First-principles data

Pt6Ba2Si (C2/m, monoclinic) by GGA-PBEsol → calculated bandgap 0.0 eV
UCoGa5 (P4/mmm), +0.5% biaxial strain in the (001) plane by HSE06 hybrid DFT → calculated bandgap 0.0 eV; vs measured: unstrained UCoGa5 (P4/mmm): band gap = 0 eV (a metal, no gap)
Zn2Pb4Se3Te3 (C2/m, monoclinic), at 3 gigapascals by r2SCAN meta-GGA (remark: doubtful: the gap is so narrow that the bands may be crossed or inverted) → calculated bandgap 0.1 eV
Al7AsSb6 (I-4m2, tetragonal) by MS0 → calculated bandgap 1.4 eV
CuCsF6 (R-3, rhombohedral) by HSE06 hybrid DFT (remark: doubtful: the cell may not be fully relaxed) → calculated bandgap 2.9 eV
Hg3GeO4 (P1, triclinic) by r2SCANh → calculated bandgap 2.7 eV
Pt3Pd3Co2 (Fmmm, orthorhombic) by HISS (remark: not the ground state) → calculated bandgap 0.0 eV
MgPb4SSe4 (I4/m), -1% biaxial strain in the (001) plane by HSE06 hybrid DFT → calculated bandgap 1.3 eV
Cr3Co (Pm-3n) by HSEsol → calculated bandgap 0.0 eV
Dy3Li3Si2Ge (P-62m) by HSE06 hybrid DFT → calculated bandgap 0.0 eV
Hf3Pd2Al3 (P-62m), -3% uniaxial strain along [1-100], other dimensions held by r2SCAN meta-GGA → calculated bandgap 0.0 eV
MnPtPdTe6 (P312, trigonal) by HSE06 hybrid DFT → calculated bandgap 0.0 eV
Ca5BaO6 (C2/m, monoclinic) by r2SCAN meta-GGA → calculated bandgap 3.7 eV
LiFeF6 (R-3) by PBEsol+SOC → calculated bandgap 1.6 eV
FePSe (P21/c, monoclinic), ε_[001] = +1.5%, uniaxial by B1WC → calculated bandgap 1.2 eV
CH3F2NOS (P-1, triclinic), at 2 gigapascals by rVV10 → calculated bandgap 4.4 eV